formula & case & method & remark & result \\
\hline
H-passivated Si(001)-2×1 & band of the scissor of SiH2 bonded to two Si (2 modes per cell) at the reacting site before the step H* + H* → H2(g) (with one atom from each of two neighbouring top atoms that aren't dimerised (SiH-H and SiH-H); each site atom also has an outer H), 2.4 nm² cell & r²SCAN+rVV10 & - & harmonic wavenumber (intensity-weighted mean) 912 cm-1; harmonic wavenumber with D in place of H 658 cm-1 \\
α-cristobalite SiO2(101) with a surface OCH3 density of 4.9 nm⁻² & band of the antisymmetric C-H stretch of CH3 bonded to O (16 modes per cell), 1.6 nm² cell & rev-vdW-DF2 & such values missed their lab check in r2SCAN+rVV10 & harmonic wavenumber (intensity-weighted mean) 2995 cm-1 \\